Sc5CoIr4 intermetallic (#123)
functional: DFT (r2SCAN)
sizes of spin moments (with spin-orbit coupling, Co): 1.31 μB
net spin moment (with spin-orbit coupling): 0.42 μB per formula unit

C6H16Cl4CoN2 (#15)
functional: r2SCAN+rVV10
mean Bader basin volume (N): 10.1 Å³
mean Bader basin volume (H): 5.4 Å³
mean Bader basin volume (Co): 12.8 Å³
mean Bader basin volume (C): 8.2 Å³
mean Bader basin volume (Cl): 33.4 Å³

Ra2SrOsO6 (radium strontium osmium oxide) (#87)
functional: DFT (r2SCAN)
sizes of spin moments (with spin-orbit coupling, Os): 0.83 μB

Y2RuIrIn intermetallic (#44)
functional: DFT (r2SCAN)
resistivity times mean free path along worst axis: 21.6 ×10⁻¹⁶ Ω m²

Mg5In intermetallic (#8)
functional: DFT (r2SCAN)
mean Bader charge (Mg): 0.43 e
mean Bader charge (In): -2.13 e

Co4IrAl5 intermetallic (#123)
functional: DFT (r2SCAN)
log moment slope with log volume: 3.19
hydrostatic bulk modulus: 195 GPa

Cs2AgSbCl6 double perovskite (Fm-3m)
functional: GW (G₀W₀@r2SCAN)
calculated least direct gap: 3.87 eV
quasiparticle weight at valence top: 0.77
quasiparticle weight at conduction bottom: 0.79
calculated band gap with spin-orbit coupling: 2.66 eV
calculated least direct gap with spin-orbit coupling: 3.80 eV

ScCu2As2 (scandium copper arsenide) (#164)
functional: DFT (r2SCAN)
absorption of a small sphere in water (400 to 700 nm): 14 μm²/μm³
absorption of a small sphere in water (700 to 1350 nm): 12 μm²/μm³